Relaxed structures from a DFT study of interstitial Pt at the 90° Shockley partial in Si (Fd-3m)

They can include metastable forms and reference structures, such as a clean host or a free molecule. Learned potentials proposed many of the starting structures, and made any amorphous part.

The defect in the dipole's cell (PtSi576), relaxed in r2SCAN:
577
Lattice="18.8433 -18.9121 -0.0004 21.0148 18.9121 -0.0003 0 0 15.3992" pbc="T T T"
Si 16.446 -13.001 0.036
Si 23.086 -12.983 0.043
Si 18.663 -12.209 0.034
Si 25.26 -12.142 0.041
Si 11.928 -9.85 0.027
Si 25.244 -9.802 -0.001
Si 7.475 -6.648 0.046
Si 9.707 -5.786 0.043
Si 30.666 3.435 0.031
Si 30.696 5.836 0.031
Si 32.935 6.663 0.033
Si 26.25 9.07 0.006
Si 21.787 9.845 -0.001
Si 28.49 9.867 0.031
Si 15.188 12.14 0.043
Si 21.761 12.204 0.027
Si 17.372 12.945 0.008
Si 23.972 13.001 0.04
Si 17.298 15.282 0.023
Si 21.004 -16.15 0.085
Si 16.535 -15.361 0.071
Si 9.698 -3.371 0.063
Si 31.944 -2.922 0.146
Si 5.072 -2.745 0.096
Si 38.051 -0.408 0.086
Si 35.841 0.391 0.053
Si 35.339 2.725 0.071
Si 8.641 2.897 0.128
Si 4.337 3.574 0.093
Si 23.877 15.36 0.073
Si 19.454 16.14 0.057
Si 4.736 -0.39 0.245
Si 2.478 0.403 0.164
Si 9.089 0.619 0.527
Si 32.447 -0.696 0.7
Si 11.357 0.625 1.425
Si 15.743 -0.403 1.7
Si 19.904 -3.553 1.842
Si 13.152 -3.477 1.825
Si 15.453 -2.748 1.826
Si 22.142 -2.743 1.841
Si 34.644 -0.585 1.782
Si 22.406 -0.39 1.789
Si 18.005 0.385 1.77
Si 24.665 0.408 1.758
Si 18.28 2.733 1.829
Si 11.77 2.906 1.787
Si 20.514 3.542 1.848
Si 13.986 3.589 1.811
Si 15.271 -9.876 1.923
Si 21.951 -9.843 1.922
Si 28.521 -9.798 1.877
Si 17.508 -9.08 1.916
Si 24.149 -9.028 1.918
Si 30.741 -6.786 1.879
Si 17.553 -6.711 1.88
Si 24.181 -6.681 1.887
Si 13.087 -5.858 1.878
Si 19.789 -5.914 1.877
Si 26.39 -5.897 1.875
Si 26.476 -3.551 1.865
Si 28.683 -2.787 1.887
Si 28.886 -0.423 1.867
Si 24.948 2.761 1.86
Si 27.22 3.556 1.907
Si 14.049 5.927 1.852
Si 20.628 5.9 1.879
Si 27.312 5.918 1.925
Si 16.259 6.685 1.875
Si 22.858 6.7 1.893
Si 9.682 6.798 1.867
Si 16.287 9.026 1.914
Si 22.898 9.062 1.922
Si 11.902 9.808 1.875
Si 18.483 9.834 1.918
Si 25.126 9.856 1.935
Si 18.454 12.186 1.949
Si 17.683 -16.156 1.994
Si 19.881 -15.355 2.001
Si 19.781 -12.999 1.962
Si 15.269 -12.262 1.95
Si 21.98 -12.198 1.961
Si 10.811 -9.024 1.953
Si 10.829 -6.62 1.956
Si 32.938 -6.048 1.996
Si 6.32 -5.881 1.976
Si 6.25 -3.51 2.009
Si 35.068 -2.885 1.959
Si 8.47 -2.648 2.024
Si 31.714 2.661 2.026
Si 5.434 2.769 2.028
Si 34.056 3.401 1.976
Si 7.562 3.661 2.039
Si 34.042 5.814 1.956
Si 7.504 5.993 1.971
Si 29.58 6.652 1.964
Si 29.602 9.05 1.96
Si 25.109 12.224 1.961
Si 20.648 12.99 1.957
Si 20.548 15.344 1.988
Si 22.739 16.149 2.004
Si 32.915 -3.734 2.079
Si 1.409 -0.404 2.085
Si 39.01 0.396 2.055
Si 5.805 0.422 2.193
Si 31.114 0.362 2.293
Si 8.085 -0.311 2.384
Si 12.375 -0.308 3.421
Si 14.669 0.397 3.601
Si 12.03 -2.649 3.741
Si 19.078 -0.409 3.704
Si 25.6 -0.393 3.736
Si 21.329 0.402 3.722
Si 27.807 0.391 3.743
Si 14.993 2.74 3.728
Si 10.768 3.756 3.738
Si 18.625 -9.862 3.844
Si 25.224 -9.826 3.847
Si 14.162 -9.06 3.843
Si 20.842 -9.064 3.841
Si 27.422 -9.052 3.806
Si 14.198 -6.677 3.806
Si 20.878 -6.705 3.808
Si 27.427 -6.733 3.798
Si 29.646 -6.058 3.797
Si 16.453 -5.912 3.799
Si 23.092 -5.898 3.806
Si 29.654 -3.752 3.789
Si 16.555 -3.548 3.758
Si 23.19 -3.543 3.777
Si 18.818 -2.761 3.764
Si 25.405 -2.749 3.776
Si 28.304 2.717 3.845
Si 21.594 2.754 3.775
Si 17.217 3.523 3.757
Si 23.848 3.553 3.79
Si 17.325 5.877 3.795
Si 23.96 5.917 3.818
Si 10.775 6.06 3.78
Si 12.994 6.735 3.78
Si 19.538 6.685 3.808
Si 26.204 6.713 3.849
Si 19.577 9.042 3.838
Si 13 9.055 3.802
Si 21 -16.155 3.931
Si 16.501 -15.388 3.898
Si 16.424 -13.022 3.876
Si 23.078 -12.994 3.891
Si 18.645 -12.225 3.876
Si 25.251 -12.16 3.89
Si 11.923 -9.86 3.872
Si 7.476 -6.647 3.898
Si 9.709 -5.786 3.893
Si 9.7 -3.371 3.913
Si 5.073 -2.747 3.945
Si 37.82 -0.422 3.913
Si 35.469 0.327 3.863
Si 35.288 2.705 3.888
Si 4.333 3.566 3.941
Si 30.678 5.836 3.92
Si 32.927 6.647 3.885
Si 26.245 9.084 3.867
Si 15.207 9.797 3.851
Si 21.788 9.845 3.85
Si 28.489 9.87 3.887
Si 15.187 12.122 3.908
Si 21.762 12.204 3.879
Si 17.352 12.968 3.883
Si 23.973 13 3.89
Si 17.269 15.317 3.929
Si 23.879 15.358 3.921
Si 19.428 16.151 3.912
Si 31.78 -2.883 3.977
Si 2.485 0.402 4.008
Si 8.642 2.896 3.977
Si 30.636 3.438 3.964
Si 4.741 -0.392 4.093
Si 31.171 -0.637 4.432
Si 9.09 0.618 4.376
Si 11.358 0.624 5.274
Si 28.978 -0.652 5.437
Si 15.745 -0.403 5.553
Si 18.008 0.383 5.627
Si 11.77 2.906 5.637
Si 28.519 -9.801 5.728
Si 30.738 -6.795 5.73
Si 17.558 -6.702 5.73
Si 24.154 -6.711 5.736
Si 13.088 -5.86 5.727
Si 19.791 -5.911 5.73
Si 26.357 -5.948 5.721
Si 19.897 -3.552 5.699
Si 26.404 -3.617 5.702
Si 13.153 -3.478 5.675
Si 28.61 -2.941 5.691
Si 15.454 -2.749 5.677
Si 22.13 -2.744 5.703
Si 22.354 -0.39 5.673
Si 24.582 0.421 5.666
Si 18.279 2.731 5.683
Si 24.93 2.765 5.725
Si 20.512 3.541 5.703
Si 13.985 3.587 5.66
Si 14.049 5.924 5.7
Si 20.626 5.899 5.732
Si 16.261 6.675 5.726
Si 22.855 6.7 5.747
Si 9.682 6.796 5.717
Si 11.904 9.801 5.728
Si 17.662 -16.159 5.827
Si 19.865 -15.363 5.841
Si 13.078 -13.03 5.809
Si 19.769 -13.007 5.807
Si 15.305 -12.223 5.8
Si 21.969 -12.211 5.808
Si 15.288 -9.85 5.771
Si 21.937 -9.857 5.771
Si 17.521 -9.066 5.765
Si 24.133 -9.052 5.767
Si 10.813 -9.028 5.803
Si 10.83 -6.623 5.805
Si 32.919 -5.997 5.815
Si 6.321 -5.88 5.828
Si 34.985 -2.778 5.842
Si 38.948 0.388 5.838
Si 27.216 3.534 5.763
Si 34.156 3.506 5.827
Si 27.31 5.904 5.776
Si 7.503 5.991 5.821
Si 29.571 6.66 5.834
Si 16.292 9.013 5.764
Si 22.897 9.063 5.774
Si 29.6 9.055 5.819
Si 18.484 9.832 5.767
Si 25.123 9.863 5.793
Si 18.456 12.184 5.798
Si 25.107 12.23 5.815
Si 20.645 12.997 5.803
Si 20.547 15.355 5.832
Si 22.738 16.153 5.846
Si 32.857 -3.663 5.881
Si 6.251 -3.51 5.858
Si 8.472 -2.648 5.873
Si 1.369 -0.405 5.891
Si 34.565 -0.435 5.925
Si 31.923 2.673 5.871
Si 5.433 2.768 5.876
Si 7.562 3.66 5.888
Si 5.809 0.423 6.04
Si 8.088 -0.311 6.234
Si 32.293 0.332 6.195
Si 12.375 -0.308 7.271
Si 28.023 0.315 7.397
Si 25.733 -0.398 7.519
Si 14.668 0.399 7.452
Si 27.426 -6.735 7.648
Si 29.647 -6.061 7.649
Si 29.65 -3.756 7.627
Si 16.553 -3.547 7.612
Si 23.202 -3.537 7.631
Si 18.815 -2.761 7.622
Si 25.423 -2.746 7.621
Si 12.03 -2.65 7.591
Si 19.066 -0.409 7.573
Si 21.311 0.404 7.603
Si 14.989 2.743 7.58
Si 28.379 2.667 7.64
Si 21.591 2.754 7.632
Si 17.214 3.523 7.61
Si 10.768 3.756 7.588
Si 17.323 5.876 7.648
Si 10.776 6.06 7.63
Si 12.997 6.73 7.63
Si 16.449 -12.996 7.729
Si 23.074 -12.996 7.739
Si 18.664 -12.209 7.729
Si 25.248 -12.162 7.739
Si 11.928 -9.853 7.725
Si 18.635 -9.849 7.696
Si 25.223 -9.829 7.697
Si 14.168 -9.055 7.694
Si 20.851 -9.055 7.693
Si 27.421 -9.055 7.657
Si 14.2 -6.674 7.658
Si 20.885 -6.697 7.66
Si 16.455 -5.91 7.651
Si 23.1 -5.893 7.658
Si 9.71 -5.787 7.742
Si 23.845 3.557 7.652
Si 23.958 5.918 7.674
Si 19.535 6.686 7.659
Si 26.206 6.704 7.698
Si 32.944 6.659 7.736
Si 13.004 9.048 7.651
Si 19.575 9.043 7.688
Si 26.248 9.078 7.716
Si 15.206 9.809 7.683
Si 21.785 9.848 7.699
Si 28.489 9.874 7.741
Si 15.185 12.139 7.719
Si 21.76 12.209 7.724
Si 17.353 12.983 7.718
Si 23.97 13.007 7.739
Si 17.263 15.336 7.748
Si 20.991 -16.156 7.773
Si 16.544 -15.356 7.756
Si 7.476 -6.644 7.75
Si 9.701 -3.372 7.762
Si 31.784 -2.897 7.82
Si 5.072 -2.743 7.791
Si 37.952 -0.401 7.802
Si 2.457 0.398 7.83
Si 35.703 0.397 7.796
Si 35.347 2.753 7.758
Si 8.641 2.897 7.827
Si 30.714 3.389 7.775
Si 4.327 3.564 7.787
Si 30.707 5.805 7.752
Si 23.877 15.365 7.768
Si 19.433 16.154 7.759
Si 4.724 -0.39 7.925
Si 31.328 -0.614 8.191
Si 9.093 0.62 8.224
Si 11.359 0.626 9.124
Si 29.089 -0.599 9.228
Si 15.737 -0.403 9.408
Si 26.455 -3.58 9.547
Si 13.151 -3.478 9.526
Si 28.674 -2.892 9.537
Si 15.451 -2.749 9.53
Si 22.429 -0.39 9.506
Si 17.996 0.384 9.487
Si 24.699 0.403 9.479
Si 18.275 2.732 9.536
Si 11.769 2.908 9.489
Si 13.983 3.593 9.514
Si 15.296 -9.841 9.623
Si 21.949 -9.845 9.622
Si 28.521 -9.801 9.578
Si 17.528 -9.058 9.617
Si 24.146 -9.037 9.618
Si 30.751 -6.804 9.574
Si 17.564 -6.696 9.582
Si 24.174 -6.692 9.586
Si 32.941 -6.023 9.647
Si 13.088 -5.858 9.578
Si 19.799 -5.905 9.582
Si 26.381 -5.921 9.571
Si 19.908 -3.547 9.551
Si 22.146 -2.739 9.554
Si 24.97 2.753 9.559
Si 20.507 3.542 9.555
Si 27.267 3.497 9.574
Si 14.047 5.933 9.556
Si 20.624 5.899 9.581
Si 27.331 5.877 9.605
Si 16.257 6.688 9.573
Si 22.852 6.704 9.597
Si 9.682 6.795 9.568
Si 16.286 9.029 9.607
Si 22.896 9.066 9.622
Si 11.908 9.796 9.576
Si 18.481 9.839 9.612
Si 25.123 9.864 9.637
Si 18.453 12.192 9.638
Si 17.69 -16.144 9.688
Si 19.887 -15.35 9.696
Si 13.092 -13.016 9.663
Si 19.783 -12.995 9.66
Si 15.318 -12.212 9.652
Si 21.981 -12.199 9.66
Si 10.815 -9.026 9.653
Si 10.83 -6.621 9.656
Si 6.319 -5.874 9.675
Si 32.905 -3.701 9.695
Si 6.25 -3.505 9.706
Si 35.02 -2.781 9.678
Si 8.472 -2.647 9.721
Si 39.034 0.409 9.722
Si 31.964 2.658 9.717
Si 5.428 2.769 9.724
Si 34.181 3.525 9.684
Si 7.558 3.66 9.737
Si 7.502 5.991 9.671
Si 29.592 6.638 9.668
Si 29.608 9.042 9.661
Si 25.107 12.231 9.66
Si 20.647 12.996 9.652
Si 20.551 15.352 9.678
Si 22.743 16.154 9.697
Si 1.422 -0.399 9.761
Si 34.688 -0.423 9.75
Si 5.801 0.422 9.877
Si 32.443 0.321 9.961
Si 8.082 -0.31 10.076
Si 12.368 -0.308 11.123
Si 28.122 0.345 11.255
Si 14.66 0.399 11.304
Si 12.027 -2.65 11.442
Si 19.09 -0.408 11.412
Si 25.812 -0.388 11.378
Si 21.349 0.401 11.43
Si 14.988 2.742 11.43
Si 10.766 3.758 11.439
Si 18.643 -9.842 11.547
Si 25.23 -9.822 11.548
Si 14.171 -9.05 11.545
Si 20.859 -9.048 11.544
Si 27.428 -9.046 11.507
Si 14.202 -6.67 11.508
Si 20.898 -6.689 11.511
Si 27.442 -6.726 11.496
Si 29.666 -6.061 11.491
Si 16.457 -5.907 11.501
Si 23.115 -5.882 11.509
Si 29.706 -3.761 11.462
Si 16.557 -3.544 11.461
Si 23.228 -3.526 11.479
Si 18.82 -2.758 11.47
Si 25.456 -2.73 11.467
Si 28.402 2.688 11.493
Si 21.602 2.754 11.472
Si 17.21 3.529 11.46
Si 23.859 3.548 11.482
Si 17.319 5.884 11.495
Si 23.964 5.913 11.514
Si 10.774 6.064 11.483
Si 12.992 6.745 11.487
Si 19.534 6.686 11.505
Si 26.213 6.695 11.525
Si 19.576 9.041 11.531
Si 12.999 9.068 11.514
Si 15.207 9.813 11.537
Si 21.786 9.847 11.548
Si 21.002 -16.15 11.632
Si 16.557 -15.349 11.611
Si 16.457 -12.989 11.583
Si 23.081 -12.99 11.592
Si 18.672 -12.202 11.581
Si 25.254 -12.156 11.591
Si 11.932 -9.848 11.576
Si 7.474 -6.644 11.594
Si 9.708 -5.786 11.592
Si 9.698 -3.37 11.613
Si 31.868 -2.966 11.642
Si 5.075 -2.743 11.642
Si 35.755 0.403 11.644
Si 35.363 2.756 11.612
Si 30.738 3.384 11.617
Si 4.335 3.57 11.642
Si 30.721 5.803 11.597
Si 32.952 6.666 11.588
Si 26.25 9.073 11.554
Si 28.489 9.873 11.579
Si 15.19 12.142 11.574
Si 21.763 12.206 11.573
Si 17.361 12.979 11.567
Si 23.974 13.003 11.588
Si 17.279 15.331 11.593
Si 23.882 15.361 11.618
Si 19.447 16.152 11.608
Si 37.995 -0.399 11.654
Si 2.503 0.408 11.69
Si 8.638 2.899 11.676
Si 4.751 -0.388 11.782
Si 31.541 -0.676 11.9
Si 9.081 0.62 12.074
Si 29.39 -0.642 12.931
Si 11.35 0.625 12.974
Si 15.742 -0.403 13.251
Si 18.005 0.386 13.322
Si 24.713 0.405 13.314
Si 11.766 2.906 13.337
Si 28.525 -9.788 13.432
Si 17.567 -6.694 13.431
Si 24.192 -6.679 13.437
Si 13.087 -5.858 13.428
Si 19.802 -5.903 13.43
Si 26.404 -5.901 13.42
Si 26.501 -3.558 13.387
Si 13.151 -3.478 13.376
Si 19.915 -3.545 13.397
Si 28.731 -2.859 13.357
Si 15.451 -2.748 13.377
Si 22.155 -2.736 13.398
Si 22.439 -0.388 13.35
Si 18.28 2.735 13.379
Si 24.962 2.758 13.403
Si 20.514 3.543 13.397
Si 27.244 3.519 13.404
Si 13.981 3.589 13.361
Si 14.047 5.927 13.402
Si 20.627 5.902 13.428
Si 27.324 5.892 13.445
Si 16.256 6.689 13.425
Si 22.858 6.7 13.441
Si 9.684 6.806 13.42
Si 11.903 9.833 13.441
Si 17.689 -16.145 13.546
Si 13.097 -13.011 13.516
Si 19.785 -12.992 13.514
Si 15.321 -12.207 13.504
Si 21.984 -12.194 13.512
Si 15.298 -9.838 13.474
Si 21.956 -9.839 13.474
Si 17.53 -9.056 13.467
Si 10.813 -9.024 13.502
Si 24.154 -9.026 13.469
Si 30.744 -6.754 13.451
Si 10.829 -6.62 13.506
Si 32.951 -6.022 13.513
Si 6.319 -5.88 13.525
Si 35.046 -2.784 13.525
Si 34.189 3.531 13.535
Si 7.506 5.998 13.523
Si 29.583 6.654 13.499
Si 16.286 9.03 13.46
Si 22.898 9.062 13.47
Si 29.603 9.051 13.501
Si 18.486 9.826 13.458
Si 25.126 9.856 13.483
Si 18.463 12.172 13.479
Si 25.108 12.225 13.51
Si 20.652 12.99 13.501
Si 20.56 15.345 13.527
Si 22.749 16.151 13.547
Si 19.887 -15.348 13.552
Si 32.934 -3.704 13.573
Si 6.248 -3.509 13.558
Si 8.469 -2.647 13.573
Si 1.451 -0.398 13.605
Si 34.745 -0.421 13.582
Si 39.078 0.414 13.563
Si 31.972 2.672 13.57
Si 5.434 2.772 13.578
Si 7.562 3.665 13.59
Si 5.802 0.425 13.743
Si 32.472 0.339 13.793
Si 8.082 -0.31 13.935
Si 12.371 -0.308 14.969
Pt 30.29 -0.005 14.997
Si 14.665 0.399 15.149
Si 25.775 -0.419 15.226
Si 16.454 -5.909 15.35
Si 16.556 -3.546 15.308
Si 23.227 -3.532 15.324
Si 18.818 -2.759 15.313
Si 25.464 -2.757 15.315
Si 12.027 -2.649 15.291
Si 19.082 -0.408 15.253
Si 21.336 0.403 15.265
Si 28.002 0.462 15.314
Si 14.991 2.742 15.277
Si 21.6 2.755 15.32
Si 17.214 3.527 15.306
Si 23.857 3.552 15.331
Si 10.768 3.756 15.288
Si 17.322 5.882 15.344
Si 10.776 6.061 15.33
Si 12.995 6.735 15.332
Si 18.637 -9.849 15.397
Si 14.166 -9.054 15.394
Si 20.854 -9.052 15.393
Si 27.443 -9.011 15.359
Si 14.2 -6.673 15.358
Si 20.893 -6.694 15.358
Si 27.471 -6.678 15.354
Si 23.111 -5.887 15.355
Si 29.684 -5.932 15.369
Si 29.724 -3.584 15.361
Si 28.327 2.786 15.367
Si 23.964 5.915 15.364
Si 19.536 6.687 15.356
Si 26.213 6.693 15.38
Si 19.575 9.044 15.387
Si 13.003 9.055 15.354
Si 15.206 9.811 15.394
